Computed values

Ru2GeSi (Fm-3m) / SCAN+rVV10 / density of states within about 0.2 eV of the Fermi level: 0.160 states/eV per atom / mean Fermi velocity: 9.439 10⁵ m/s
tetragonal AgAl<sub>7</sub> (P4/mmm) / TPSS (remark: doubtful) / density of states within about 0.2 eV of the Fermi level: 0.377 states/eV per atom
antiperovskite Ni<sub>3</sub>ZnC, biaxial ε<sub>∥</sub> = +1.6%, (001) plane / DFT-r2SCAN / density of states within about 0.2 eV of the Fermi level: 0.912 states/eV per atom / energy relative to the unstrained cell: 6.627 meV/atom / mean in-plane stress, positive in tension: 6.166 GPa
hexagonal BaSi<sub>2</sub> (P6/mmm), uniaxially strained by -0.5% along [11-20] / revTPSS / density of states within about 0.2 eV of the Fermi level: 0.570 states/eV per atom / mean Fermi velocity: 5.665 10⁵ m/s / energy relative to the unstrained cell: 0.071 meV/atom / uniaxial stress, positive in tension: -0.211 GPa
rhombohedral ZnRhF<sub>6</sub> (R-3) / DFT-PBEsol / density of states within about 0.2 eV of the Fermi level: 0.825 states/eV per atom / spin polarisation near the Fermi level: -95.31 % / largest spin moment on one atom: 0.571 μB
monoclinic BaAs<sub>2</sub> (P2<sub>1</sub>/m), in the CaAs<sub>2</sub> lattice / SCAN (remark: doubtful: a control may not isolate what it is meant to, or may not be quite as described) / density of states within about 0.2 eV of the Fermi level: 0.144 states/eV per atom
orthorhombic W<sub>3</sub>Rh<sub>5</sub> (Amm2) / DFT (LDA) / density of states within about 0.2 eV of the Fermi level: 0.805 states/eV per atom
monoclinic Ge<sub>5</sub>C<sub>3</sub> (Cm), biaxial ε<sub>∥</sub> = +1%, (001) plane / r2SCAN+SOC / density of states within about 0.2 eV of the Fermi level: 0.085 states/eV per atom
hexagonal Nb<sub>3</sub>Co<sub>2</sub>Mg<sub>3</sub> (P-62m) / DFT-PBEsol / density of states within about 0.2 eV of the Fermi level: 0.726 states/eV per atom / shear modulus (Hill average): 44.82 GPa / Young's modulus (Hill average): 120.6 GPa / elastic constant C11: 195.4 GPa / elastic constant C12: 94.42 GPa / elastic constant C13: 94.64 GPa
MoAs (P4/nmm) / DFT-r2SCAN / density of states within about 0.2 eV of the Fermi level: 0.511 states/eV per atom / mean Fermi velocity: 5.549 10⁵ m/s / Drude plasma energy (mean over directions): 5.805 eV / Drude plasma energy (in the basal plane): 6.151 eV / Drude plasma energy (along c): 5.041 eV / resistivity times mean free path, ρλ (mean over directions): 9.652 10⁻¹⁶ Ω m²
tetragonal Mg<sub>3</sub>PdZn<sub>2</sub> (P4/mmm) / vdW-DF3-opt2 / density of states within about 0.2 eV of the Fermi level: 0.284 states/eV per atom
MoVW2 (F-43m) / rSCAN / density of states within about 0.2 eV of the Fermi level: 0.436 states/eV per atom / mean Fermi velocity: 7.311 10⁵ m/s
rhombohedral BaCrF<sub>6</sub> (R-3m), biaxial ε<sub>∥</sub> = -0.5%, (0001) plane / DFT-PBEsol / density of states within about 0.2 eV of the Fermi level: 0.908 states/eV per atom / spin polarisation near the Fermi level: 100 % / largest spin moment on one atom: 1.694 μB / energy relative to the unstrained cell: 0.232 meV/atom / mean in-plane stress, positive in tension: -0.647 GPa
tetragonal La<sub>2</sub>Sc<sub>2</sub>Ge<sub>2</sub>N (I4/mmm) / DFT-HSE06 / density of states within about 0.2 eV of the Fermi level: 0.596 states/eV per atom / shear modulus (Hill average): 58.79 GPa / Young's modulus (Hill average): 143.7 GPa / elastic constant C11: 183.5 GPa / elastic constant C12: 62.33 GPa / elastic constant C13: 32.73 GPa
tetragonal TiAgAu (I4mm), in the TiPtAu lattice / DFT-PBEsol / density of states within about 0.2 eV of the Fermi level: 0.602 states/eV per atom / mean Fermi velocity: 2.186 10⁵ m/s / spin polarisation near the Fermi level: 23.76 % / largest spin moment on one atom: 0.303 μB
tetragonal ordered TiTa<sub>0.5</sub>Nb<sub>0.5</sub>N<sub>2</sub> (I4/mmm) / WC / density of states within about 0.2 eV of the Fermi level: 0.434 states/eV per atom
PdCu4Sb (F-43m), +2.25% shear strain between [001] and [110] / DFT (LDA) / density of states within about 0.2 eV of the Fermi level: 0.377 states/eV per atom / energy relative to the unstrained cell: 1.129 meV/atom / shear stress: 1.261 GPa
monoclinic InGa<sub>3</sub>N<sub>3</sub>As (Cm) / DFT-r2SCAN / density of states within about 0.2 eV of the Fermi level: 0.050 states/eV per atom
tetragonal LaNi<sub>2</sub>P<sub>2</sub> (I4/mmm) / AM05 / density of states within about 0.2 eV of the Fermi level: 0.365 states/eV per atom
orthorhombic Sc<sub>2</sub>Ru<sub>2</sub>Al (Immm) / DFT-PBEsol / density of states within about 0.2 eV of the Fermi level: 0.690 states/eV per atom / shear modulus (Hill average): 36.76 GPa / Young's modulus (Hill average): 101.0 GPa / Poisson's ratio (Hill average): 0.374 / longitudinal speed of sound in a polycrystal: 5.452 km/s / transverse speed of sound in a polycrystal: 2.443 km/s
AlB2-type ZrB<sub>2</sub>, shear strain of +3% between the [0001] and [1-100] directions / HISS / density of states within about 0.2 eV of the Fermi level: 0.080 states/eV per atom / energy relative to the unstrained cell: 8.245 meV/atom / shear stress: 8.720 GPa
gamma-CuTi-type TiAg / DFT-PBEsol (remark: doubtful) / density of states within about 0.2 eV of the Fermi level: 0.564 states/eV per atom / mean Fermi velocity: 2.446 10⁵ m/s
rhombohedral AsGa<sub>3</sub>N<sub>4</sub> (R3m) / DFT-PBEsol / density of states within about 0.2 eV of the Fermi level: 0.458 states/eV per atom
orthorhombic Sr<sub>2</sub>AgGa<sub>3</sub> (Pmm2) / mBEEF / density of states within about 0.2 eV of the Fermi level: 0.552 states/eV per atom